Q: What does vdW-DF-C09 give for tetragonal BaNa₂SiSe₄ (No. 121)?
A: The hole eff. mass (directional harmonic avg.) is 0.983 m0.

Q: What does PBEsol give for rhombohedral Y₂GeC (No. 166)?
A: The minimum optical phonon frequency ω_min at the Γ point (imaginary modes negative) is 104.8 cm-1.

Q: What does HSE06 give for LiVOsSn (F-43m)?
A: The theoretical direct band gap is 1.377 eV and the hole eff. mass (directional harmonic avg.) is 0.507 m0.

Task: estimate the PET-OMat-S (machine-learned potential) result for tetragonal ordered Cd₀.₂Hg₀.₄Zn₀.₄Se (No. 119) (biaxially strained by +2% in the (001) plane, cell otherwise fixed) (remark: without LO-TO splitting).
Answer: top zone-centre optical mode 191 cm-1